DFT results

formula; space group; theory; total magnetic moment per atom [μ_B/atom]
orthorhombic Mg-Li-Mn-Ni compound MgLi5Mn3Ni3; Imm2; HISS; 1.2